We ran r2SCAN, from the optical spectrum on CaIrB in P-6m2 and found that its plasma energy of the free electrons is 5.09 eV.

We ran r2SCAN+rVV10, from the optical spectrum on rhombohedral Pd₂AuTe₃Se₃ in R3, no. 146 and found that its plasma energy of the free electrons is 5.08 eV.

We ran PBEsol, from the optical spectrum on tetragonal hafnium copper silicide (HfCu₂Si₂) in I4/mmm, no. 139 (wavelength: 633, thickness: 10) and found that its plasma energy of the free electrons is 3.52 eV.

We ran r2SCAN+rVV10, from the optical spectrum on trigonal ZnBN in P-3m1, no. 164 and found that its plasma energy of the free electrons is 4.56 eV.

When trigonal Zn₈BN in P3m1, no. 156 is calculated with r2SCAN, from the optical spectrum, the plasma energy of the free electrons is 6.19 eV.

When tetragonal Mg-In-Ga compound Mg₂InGa in P4/mmm, no. 123 is calculated with r2SCAN, from the optical spectrum, the plasma energy of the free electrons is 9.51 eV.

When cubic calcium dysprosium sulfide (CaDyS₂) in Fd-3m, no. 227 is calculated with r2SCAN, from the optical spectrum, the plasma energy of the free electrons is 4.52 eV.

We ran r2SCAN+rVV10, from the optical spectrum on Y3CdC in Pm-3m and found that its plasma energy of the free electrons is 1.97 eV.

When rhombohedral Na₂Cu₂S₂Br in R-3m, no. 166 is calculated with r2SCAN+rVV10, from the optical spectrum, the plasma energy of the free electrons is 2.07 eV.

We ran r2SCAN+D3, from the optical spectrum on tetragonal barium rhodium nitride (BaRhN) in P4/mmm, no. 123 (wavelength: 633, thickness: 10) and found that its plasma energy of the free electrons is 5.11 eV.

When LuSc2Te3 in P63/mmc is calculated with r2SCAN, from the optical spectrum, the plasma energy of the free electrons is 3.28 eV.

We ran r2SCAN+rVV10, from the optical spectrum on Sr3Ag4I in R-3m and found that its plasma energy of the free electrons is 3.73 eV.

When CsCl-type LiAu in Pm-3m is calculated with r2SCAN, from the optical spectrum, the plasma energy of the free electrons is 7.68 eV.

We ran r2SCAN, from the optical spectrum on cubic magnesium palladium phosphide (Mg₂PdP) in Fm-3m, no. 225 and found that its plasma energy of the free electrons is 6.88 eV.

We ran r2SCAN+rVV10, from the optical spectrum on tetragonal hafnium tantalum lead telluride (HfTaPb₅Te) in P4/nmm, no. 129 (wavelength: 633, thickness: 10) and found that its plasma energy of the free electrons is 4.93 eV.

When monoclinic Cs₇CdBC₅₇ in Pm, no. 6 (wavelength: 633, thickness: 10) is calculated with r2SCAN, from the optical spectrum, the plasma energy of the free electrons is 2.22 eV.